DFT results

compound & case & functional & remark & optical transition level for charge 0 → -1 above EV of 4H-SiC [eV] & relaxation energy after the vertical transition from charge 0 to -1 [eV] & optical transition level for charge -1 → 0 above EV of 4H-SiC [eV] & relaxation energy after the vertical transition from charge -1 to 0 [eV] & total mass-weighted displacement, 0/-1 [amu^½ Å] \\
\hline
Si3≡C• dangling bond near the SiO₂/4H-SiC(1-100) interface & 1.4 Å into the 4H-SiC from interface 2 & hybrid DFT (HSE06) & one site in one model; this method failed its lab check & 2.31 & 0.60 & 1.12 & 0.60 & 1.2 \\